Calculated properties

- rhombohedral Hg5S4Se [#160]: PBE density 7.237 g/cm³, mean distance to the nearest neighbour 2.606 Å, lattice constant a 4.280 Å, lattice constant c 52.50 Å, mean distance from the Hg site to its 4 nearest neighbours 2.623 Å
- orthorhombic Ca3P4SrZn2 [#38]: r2SCAN density 2.849 g/cm³, mean distance to the nearest neighbour 2.478 Å, lattice constant a 5.985 Å, lattice constant b 5.987 Å, lattice constant c 15.05 Å, mean distance from the P site to its first shell of neighbours 2.185 Å
- trigonal O3ScY [#156]: PBE density 4.794 g/cm³, mean distance to the nearest neighbour 2.172 Å, lattice constant a 3.543 Å, lattice constant c 5.795 Å, mean distance from the Sc site to its 7 nearest neighbours 2.298 Å; vs experimental value: O3ScY (perovskite, Pnma): density 4.931 g/cm³ (from unit-cell volume)
- hexagonal ORb [#189]: PBEsol density 4.090 g/cm³, mean distance to the nearest neighbour 2.136 Å, lattice constant a 7.334 Å, lattice constant c 5.307 Å, mean distance from the Rb site to its 6 nearest neighbours 2.851 Å; vs experimental value: ORb (orthorhombic, Immm): density 3.8 g/cm³ (298 K)
- orthorhombic F3Pd4S5 [#44], at a pressure of 9 GPa: PBE density 5.674 g/cm³, mean distance to the nearest neighbour 2.187 Å, shortest distance from S to its first shell of neighbours 2.250 Å, longest distance from S to its first shell of neighbours 2.904 Å, change in volume -21.56 %
- cubic O6SnSr2Ti [#225], biaxially strained by +1% in the (001) plane: PBEsol density 5.695 g/cm³, mean distance to the nearest neighbour 2.131 Å, shortest distance from Sn to its first shell of neighbours 2.024 Å, longest distance from Sn to its first shell of neighbours 2.053 Å, strain normal to the (001) plane -0.578 %
- monoclinic GeHf2NbO8 [#12]: PBEsol density 8.787 g/cm³, mean distance to the nearest neighbour 2.110 Å, lattice constant a 11.67 Å, lattice constant b 3.518 Å, lattice constant c 6.074 Å, β of the conventional cell 99.58 °
- rhombohedral Mn3O6S [#148]: PBE (remark: not the ground state) density 4.483 g/cm³, mean distance to the nearest neighbour 1.837 Å, lattice constant a 8.543 Å, lattice constant c 10.30 Å, mean distance from the S site to its 6 nearest neighbours 1.715 Å
- TlGaBi2 [P3m1]: PBE density 7.546 g/cm³, mean distance to the nearest neighbour 2.861 Å, lattice constant a 4.732 Å, lattice constant c 7.854 Å, mean distance from the Tl site to its 4 nearest neighbours 2.988 Å
- CrTaN2 [R-3m]: PBEsol density 11.50 g/cm³, mean distance to the nearest neighbour 2.092 Å, lattice constant a 3.055 Å, lattice constant c 13.98 Å, mean distance from the Ta site to its 6 nearest neighbours 2.161 Å
- monoclinic Se4TaY [#15]: r2SCAN density 6.491 g/cm³, mean distance to the nearest neighbour 2.565 Å, lattice constant a 8.202 Å, lattice constant b 14.18 Å, lattice constant c 6.409 Å, β of the conventional cell 126.5 °
- Ga6Se7 [P21/m]: PBEsol density 5.861 g/cm³, mean distance to the nearest neighbour 2.537 Å, lattice constant a 8.786 Å, lattice constant b 3.826 Å, lattice constant c 16.61 Å, β of the conventional cell 99.80 °
- CuScSSe [Pmm2]: r2SCAN density 4.049 g/cm³, mean distance to the nearest neighbour 2.382 Å, lattice constant a 4.033 Å, lattice constant b 4.087 Å, lattice constant c 5.462 Å, mean distance from the Sc site to its 4 nearest neighbours 2.515 Å
- monoclinic CdO6Si2Zn [#15]: PBEsol density 4.839 g/cm³, mean distance to the nearest neighbour 1.730 Å, lattice constant a 9.913 Å, lattice constant b 9.033 Å, lattice constant c 5.349 Å, β of the conventional cell 109.0 °
- orthorhombic B4Ga2N3P3 [#38]: PBE+D3(BJ) density 3.116 g/cm³, mean distance to the nearest neighbour 1.665 Å, lattice constant a 6.726 Å, lattice constant b 3.096 Å, lattice constant c 16.26 Å, mean distance from the Ga site to its first shell of neighbours 1.862 Å
- orthorhombic Al2As2BSb [#44]: PBEsol density 4.373 g/cm³, mean distance to the nearest neighbour 2.250 Å, lattice constant a 3.890 Å, lattice constant b 11.68 Å, lattice constant c 5.621 Å, mean distance from the B site to its 4 nearest neighbours 2.208 Å